Simulation summary

r2SCAN ΔSCF on r2SCAN+rVV10 geometries run on gaseous (ethyldimethylamine)trihydridoaluminium (AlH3(NEtMe2)), N atom (bonded to 3 C and Al), isolated gas-phase molecule (remark: its lab check passed, but lacked some of these elements) finished: N 1s CEBE (vs. vacuum, calibrated to one measured line) = 406.32 eV, N 1s binding energy shift relative to N bonded to 3 H in gas-phase NH3 = 0.80 eV, ΔBE_initial(N 1s) vs. N bonded to 3 H in NH3(g) = 2.47 eV, screening contribution to the N 1s binding energy shift with respect to N bound to 3 H atoms in gaseous NH3 = -1.67 eV
r2SCAN on r2SCAN+rVV10 geometries run on hydroxylated monoclinic HfO2(-111), with 2.3 terminal OH and 2.3 bridging OH per nm², C atom (bonded to H and 2 O) of intact adsorbed HCOOH, coverage 0.76 per nm² (remark: at best metastable, as a reacted form is lower) finished: ground-state partial charge on C from Bader analysis = 1.70 e
r²SCAN run on amorphous In-Ga-Zn oxide (In:Ga:Zn = 4:2:3), In atom (bonded to 6 O at 2.03 to 2.33 Å), defect-free, quenched sample 4 (remark: such values missed their lab check, which had only other elements; a learned potential made the glass) finished: ¹¹⁵In nuclear quadrupole coupling constant (C_Q) = 272 MHz, electric field gradient asymmetry parameter = 0.62
r2SCAN+rVV10//PBE0-D3(BJ) run on gas-phase reaction WH2Cp2 → WH2Cp + Cp (remark: not checked against measurements; a ground state's spin is unsure) finished: reaction enthalpy at 298 K = 517.5 kJ mol⁻¹
transition-state theory on HSE06-D3(BJ)//r2SCAN+rVV10 run on a-SiO2 (4.1 OH/nm²), MoO2Cl2 adsorbed on a full inhibitor layer of butyl(dimethylamino)dimethylsilane (bound by SiMe2(nBu)(NMe2) + H* → SiC6H15* + C2H7N; 2.1 per nm²), less one molecule per cell,, slab cell with a surface area of 1.45 nm² (remark: not checked against measurements; one patch of a glass that a learned potential made; the slab has a lower form; with estimated vibrations) finished: Arrhenius Ea for molecular desorption at 400 °C = 0.65 eV, log10 k_des (k_des in s⁻¹) for desorption of the intact molecule at 250 °C = 10.2, log10 k_des (k_des in s⁻¹) for desorption of the intact molecule at 400 °C = 11.6, log10 k_des (k_des in s⁻¹) for desorption of the intact molecule at 550 °C = 12.5
r2SCAN-D4//ωB97X-D3(BJ) run on gaseous IrCp(OH2), name: aqua(cyclopentadienyl)iridium (remark: a ground state's spin is unsure) finished: singlet–triplet splitting ΔEST (singlet minus triplet, no ZPE) = 0.21 eV
r2SCAN-D4//PBE0-D3(BJ) run on the gas-phase reaction FeF2 → FeF + F (remark: a ground state's spin is unsure) finished: DH_298 (bond dissociation enthalpy) = 559.0 kJ mol⁻¹
r2SCAN+rVV10 run on h-BN [P63/mmc], Si on B's site finished: dNN(Si–N) at q = +1 = 1.65 Å, silicon displacement from the lattice site in the +1 charge state = 0.82 Å, dNN(Si–N) at q = 0 = 1.67 Å, silicon displacement from the lattice site in the 0 charge state = 0.55 Å, dNN(Si–N) at q = -1 = 1.72 Å, silicon displacement from the lattice site in the -1 charge state = 0.88 Å
PBE0-D3(BJ)//ωB97X-D3(BJ) run on the gas-phase dissociative ionization e⁻ + Nb(SH)5 → Nb(SH)4 + SH⁺ + 2 e⁻ (remark: not checked against measurements) finished: thermochemical threshold at 0 K = 12.35 eV
RPBE on r2SCAN geometries run on hexagonal tungsten carbide [P-6m2], Ag atom occupying a W lattice site (Ag(W)) (remark: not checked against measurements) finished: heat of solution of silver (references: bulk Ag and bulk W) = 5.64 eV
r2SCAN+rVV10//rev-vdW-DF2 run on CHNH adsorbed on Al-terminated γ-TiAl(110) (remark: the same calculation in rev-vdW-DF2 missed its lab check; the slab's lower magnetic state isn't used) finished: formation energy w.r.t. CH4(g) + NH3(g) + H2(g) = 1.14 eV
rev-vdW-DF2 run on MoCpN(CO) adsorbed on Mo(110) finished: nearest-neighbor distance from adsorbate Mo to surface Mo = 2.56 Å, nearest surface Mo distance from adsorbate C = 2.14 Å, nearest surface Mo distance from adsorbate O = 2.15 Å, nearest surface Mo distance from adsorbate N = 2.06 Å, r_max(Mo–C), adsorbate-internal bonds = 2.37 Å, maximum C-C bond length within the adsorbate = 1.43 Å
non-spin-polarized r2SCAN+rVV10//rev-vdW-DF2 in VASP run on reaction Ru(chd)* + O* → Ru(cyclo[CH2CHCHCHCHCH])* + OH* on Ru(10-15), chd: 1,3-cyclohexadiene (remark: the same calculation in rev-vdW-DF2 missed its lab check; these minima needn't be the lowest) finished: forward energy barrier measured from the nearest reactant-side minimum along the reaction path = 0.646 eV, reverse barrier from the local minimum just after the transition state = 0.315 eV
LAK with a full core hole on r2SCAN geometries run on In2O3 in the amorphous phase, O atom (of a hydroxyl; neighbours In at 2.14 Å (which has 6 O), In at 2.17 Å (6 O), In at 2.20 Å (5 O); H at 1.044 Å; 1.04 Å from the defect) at interstitial H (charge +1; as a hydroxyl; nearest metals In at 2.5 Å, In at 2.6 Å, In at 2.7 Å, In at 2.7 Å and In at 2.7 Å), convolved with a 1 eV broadening function, energies calibrated on the observed peak of ZnO (remark: not checked against measurements; a learned potential made the glass) finished: O K-edge absorption cross section at the 1st of 2 peaks = 0.66 Mb, peak absorption cross section at the oxygen K edge (2nd peak out of 2) = 1.48 Mb
one-shot HSE06 on r2SCAN+rVV10 orbitals and geometries run on 6-cation-layer free-standing (001) slab of C2/m θ-Al2O3, indexed on a 11.8 × 2.9 × 5.6 Å cell, 2×1 cell, with 1 × (3 O replaced by 2 N) on each face per 34 Å² cell (remark: not checked against measurements; the k-mesh can miss a band edge) finished: depth of the bulk conduction band minimum below the mean vacuum level of the two faces = 2.06 eV
r²SCAN run on co-substituted orthorhombic HfO2 (space group Pbcn, No. 60) with cation-site occupancies of 3.12% La and 3.12% Gd and 1.56% of the O sublattice unoccupied to balance the charge, relaxed lattice parameters and positions (zero stress), one Hf30LaGdO63 SQS, no configurational averaging (remark: not checked against measurements) finished: shortest lattice parameter of the pseudocubic cell = 4.950 Å, intermediate pseudocubic lattice parameter = 5.240 Å, longest pseudocubic lattice parameter = 5.720 Å